DFT results

| formula | space group | system | theory | remark | result |
|---|---|---|---|---|---|
| Ti6NO | #148 | - | PBEsol | - | V/N 13.4 Å^3/atom |
| Ga2Al3AsSb4 | #8 | - | sX-LDA | - | calculated lowest direct band-gap energy E_dir 0.801 eV |
| MgIrLi2 | #139 | - | mBEEF | - | V/N 14.0 Å^3/atom |
| Hf4Pt4TlInSb2 | #82 | - | r2SCAN | - | V/N 21.4 Å^3/atom |
| SrRu2S6 | P-31m | - | SOGGA11 | - | C44 59.88 GPa; ν (Hill average) 0.279; polycrystalline longitudinal sound velocity 5.709 km s⁻¹; aggregate shear-wave velocity VS 3.163 km s⁻¹; elastic Debye temperature θD 396.1 K |
| W2Mo2SSe7 | #156 | +1% (0001) biaxial strain | HSE06@PBE | - | calculated energy gap 0.86 eV |
| MgTi2C | #166 | shear strain of +5.4% between the [11-20] and [0001] directions | PBEsol | - | D(E) averaged from about 0.2 eV below to about 0.2 eV above EF 0.464 states/eV per atom; mean Fermi velocity ⟨vF⟩ 2.859 10⁵ m/s; strain energy per atom 2.685 meV atom⁻¹; τ 1.361 GPa |
| InAl2As2Sb | #8 | - | DD-r²SCANH | - | calculated energy gap 1.69 eV |
| HgZnSSe | #186 | - | MACE-MPA-0 (machine-learned potential) | - | V/N 25.4 Å^3/atom |
| ScNi3Ga2 | #194 | - | BLYP | - | D(E) averaged from about 0.4 eV below to about 0.4 eV above EF 0.511 states/eV per atom |
| UPb | #221 | - | rVV10 | without LO-TO splitting | highest Γ-point phonon frequency 99 cm-1 |
| U2NiAgSn2 | P-6m2 | - | PBEsol | - | magnetization M 0.86 Bohr magnetons per atom |